We ran DFT (r2SCAN) on CaAu2Zn9 (space group I41/amd) and found that its states at the Fermi level per eV per atom of its element (Ca 3d) is 0.64, its states at the Fermi level per eV per atom of its element (Au 5d) is 0.055 and its states at the Fermi level per eV per atom of its element (Zn 3d) is 0.006.

We ran r²SCAN+U on orthorhombic ZrCo₄Cu₃O₁₂ (space group Immm) and found that its quadrupole coupling size (Zr) is 20.6 MHz and its highest NQR line (Zr) is 6.16 MHz.

When triclinic Cu₅Pd₄Nb (space group P-1) is calculated with DFT (r2SCAN), the states at the Fermi level per eV per atom of its element (Nb 4d) is 1.47, the states at the Fermi level per eV per atom of its element (Pd 4d) is 0.25 and the states at the Fermi level per eV per atom of its element (Cu 3d) is 0.14.

We ran r²SCAN+U on hexagonal Be₃EuO₄ (space group P-62c) and found that its Curie temperature is 3.1 K, its mean field temperature is 4.0 K, its Curie Weiss temperature is 4.0 K, its magnon bandwidth is 0.41 meV, its spin wave stiffness is 1.1 meV Å² and its exchange stiffness is 0.04 pJ/m.

When trigonal GaGeSbSe (space group P3m1) is calculated with r²SCAN+rVV10, the mean electron effective mass is 0.18 electron masses.

When PdAuSe4 (space group C2/m) is calculated with DFT (r2SCAN), the absorption of a small sphere in water (400 to 700 nm) is 14 μm²/μm³ and the absorption of a small sphere in water (700 to 1350 nm) is 2.8 μm²/μm³.

We ran DFT (r2SCAN) on 121Sb Mössbauer spectroscopy of orthorhombic Sb₂O₃ (space group Pccn) and found that its isomer shift against InSb (Sb) is -3.43 mm/s, its quadrupole coupling (Sb) is 16.57 mm/s, its field gradient Vzz (Sb) is -37.8 ×10²¹ V/m² and its field gradient's asymmetry (Sb) is 0.36.

When tetragonal Zn₂AuMg₃ (space group P4/mmm) is calculated with DFT (r2SCAN), the width of hyperbolic range is 0.00 eV and the mean interband ε2 from 800 to 2500 nm is 63.